- Sc2YLuO6 in P3m1: GGA-PBEsol m_e* 0.99 mₑ
- Ti2TaMo3 in Cmmm, +2% biaxial strain in (001), no Poisson relaxation: PET-OMAD-S (machine-learned potential) strain-induced change in total energy 14.48 meV atom⁻¹, average in-plane stress (σ_xx + σ_yy)/2 (tensile > 0) 7.136 GPa